Calculated properties

glassy Ga2O3, reaction Ga-O + HF → Ga-F + H-O of one molecule with one Ga-O bond, molecular precursor state for attack at Ga bonded to 4 O, leaving O bonded to 3 Ga at 94° and 118° to the target bond, a single 1.84 Å bond selected for low TS energy
functional: r2SCAN+rVV10
remark: a learned potential made the glass
partial charge of the attacked gallium from Bader analysis: 1.92 e
Bader charge of the leaving oxygen: -1.28 e
net atomic charge of the molecule's F from Bader analysis: -0.82 e
transferred-H Bader charge: 0.73 e